{"compound": "PtIn7GeO8", "space_group": "F-43m", "method": "r2SCAN meta-GGA", "volume-specific absorption cross-section σ_abs/V of a small sphere in H₂O (400–700 nm) [μm²/μm³]": 7.7, "volume-specific absorption cross-section σ_abs/V of a small sphere in H₂O (700–1350 nm) [μm²/μm³]": 0.68}
{"compound": "Pb3MnCl8", "space_group": "C222", "method": "r2SCAN+U+rVV10", "conduction-band density-of-states effective mass [mₑ]": 0.63, "effective density of states at the conduction band edge at 300 K [cm⁻³]": 1.3e+19, "energy separation to the next conduction band of the same spin [eV]": 0.16, "separation between the spin-up and spin-down conduction band minima [eV]": 0.00, "effective hole mass [mₑ]": 0.49, "DOS effective mass m*_DOS (holes) [mₑ]": 0.69}
{"compound": "Hf3Zr3MnSn2", "space_group": "P-62m", "system": "tin-119 Mössbauer spectra", "method": "r2SCAN meta-GGA", "Sn IS vs. CaSnO3 or SnO2 [mm/s]": 1.68, "Mössbauer quadrupole splitting of tin [mm/s]": -1.15, "electric field gradient (EFG) Vzz at tin nuclei [×10²¹ V/m²]": 13.8, "Sn-site field-gradient asymmetry parameter": 0.02}
{"compound": "BaCaZn2Ge2", "space_group": "P-3m1", "method": "r2SCAN meta-GGA", "ωp [eV]": 1.54, "root-mean-square Fermi velocity [×10⁵ m/s]": 3.58, "ρλ [×10⁻¹⁶ Ω m²]": 90.3, "min. plasma freq. [eV]": 0.87, "largest principal plasma frequency [eV]": 1.78, "ρλ product along the best axis [×10⁻¹⁶ Ω m²]": 70.8}
{"compound": "HfCo2B2", "space_group": "I4/mmm", "method": "r2SCAN meta-GGA", "R(450 nm) [%]": 49, "R(550 nm) [%]": 57, "R(633 nm) [%]": 61, "R(650 nm) [%]": 61}
{"compound": "La2MnNi3Sb4", "space_group": "P-4m2", "method": "r2SCAN meta-GGA", "mean Bader atomic volume of lanthanum [Å3]": 22.6, "mean Bader atomic volume of manganese [Å3]": 14.7, "mean Bader atomic volume of nickel [Å3]": 15.7, "mean Bader atomic volume of antimony [Å3]": 25.9}
{"compound": "Y5Sc4Rh4", "space_group": "I4/m", "method": "r2SCAN meta-GGA", "minimum Sc–Rh interatomic distance [Å]": 2.63, "minimum Y–Rh interatomic distance [Å]": 2.92}
{"compound": "Mn4Zn5", "space_group": "I4/mmm", "method": "r2SCAN meta-GGA", "shear modulus of elasticity [GPa]": 57.7, "E-modulus [GPa]": 142, "Poisson ratio (ν)": 0.23, "volumetric mass density [g cm⁻³]": 7.16, "bulk modulus [GPa]": 88.5, "universal anisotropy index (5G_V/GR + KV/KR − 6)": 0.51}